Al2N6Sc3Y in P3m1, V_N (q = 0) (site 5 of 6), 48-atom host supercell / r2SCAN / mean outward NN displacement Δr around the defect 0.063 Å / maximum displacement of a host atom from its unrelaxed position 0.065 Å
perovskite potassium magnesium trifluoride, V_Mg (q = 0), 40-atom host supercell / PBEsol / mean outward NN displacement Δr around the defect 0.084 Å / maximum displacement of a host atom from its unrelaxed position 0.118 Å
N2NbZr in Pmma, V_N (q = 0) (next to 2 Nb and 4 Zr), 32-atom host supercell / PBEsol / mean outward NN displacement Δr around the defect 0.026 Å / maximum displacement of a host atom from its unrelaxed position 0.065 Å
ordered Si0.5Sn0.25Ge0.25O2 in Cmm2, V_Si (q = 0) (site 2 of 2), 24-atom host supercell / r2SCAN / mean outward NN displacement Δr around the defect 0.134 Å / maximum displacement of a host atom from its unrelaxed position 0.224 Å
silicon dioxide in P1, V_O (q = 0) (site 1 of 8), 24-atom host supercell / PBEsol / mean outward NN displacement Δr around the defect -0.161 Å / maximum displacement of a host atom from its unrelaxed position 0.311 Å
B2 RuTi, Ru_Ti (q = 0), 32-atom host supercell / PBE / mean outward NN displacement Δr around the defect 0.036 Å / maximum displacement of a host atom from its unrelaxed position 0.064 Å
wurtzite boron phosphide, V_B (q = 0), 36-atom host supercell / LDA / mean outward NN displacement Δr around the defect -0.003 Å / maximum displacement of a host atom from its unrelaxed position 0.042 Å
ordered W0.5Mo0.5N in P3m1, V_Mo (q = 0), 36-atom host supercell / PBEsol / mean outward NN displacement Δr around the defect 0.046 Å / maximum displacement of a host atom from its unrelaxed position 0.249 Å
BrCl4Na4Tl in R-3m, V_Cl (q = 0) (next to 6 Na), 30-atom host supercell / PBEsol / mean outward NN displacement Δr around the defect 0.217 Å / maximum displacement of a host atom from its unrelaxed position 0.321 Å
Ba4FeNiO8 in Pc, neutral O vacancy (site 4 of 8), 28-atom cell / PBE / mean outward NN displacement Δr around the defect 0.362 Å / maximum displacement of a host atom from its unrelaxed position 0.739 Å
LaYTa2O8 in P2, neutral Y-on-Ta antisite (site 1 of 2), 24-atom cell / PBE / mean outward NN displacement Δr around the defect 0.199 Å / maximum displacement of a host atom from its unrelaxed position 0.320 Å
AlCuGe2P4 in I-4, Cu_Ge (q = 0) (site 1 of 2), 32-atom host supercell / PBE / mean outward NN displacement Δr around the defect -0.078 Å / maximum displacement of a host atom from its unrelaxed position 0.085 Å